Ba2TaSnO6 in P4/mmm (+2.4% biaxial strain in the (100) plane, other dimensions held) was studied in DFT-PBEsol, where its mean distance to the nearest neighbour equals 2.231 Å, its shortest distance from Ba to its first shell of neighbours equals 2.970 Å and its longest distance from Ba to its first shell of neighbours equals 3.052 Å. Within DFT-PBE, TiSi₂O₆ in #5 (-3% biaxial strain in (001), no Poisson relaxation) is found to have a mean distance to the nearest neighbour of 1.648 Å, a shortest distance from O to its first shell of neighbours of 1.625 Å and a longest distance from O to its first shell of neighbours of 1.812 Å. Within DFT-PBEsol, Pb₃Si₅C₄ in #156 (with the lattice vectors of Sn₃Si₅C₄) is found to have a mean distance to the nearest neighbour of 2.037 Å and a mean distance from the Pb site to its first shell of neighbours of 2.832 Å. SrB₆ (strontium hexaboride) in #221 (-2.4% [110] uniaxial strain, lateral dimensions fixed) was studied in DFT-PBEsol, where its mean distance to the nearest neighbour equals 1.865 Å, its shortest distance from B to its first shell of neighbours equals 1.667 Å and its longest distance from B to its first shell of neighbours equals 1.747 Å.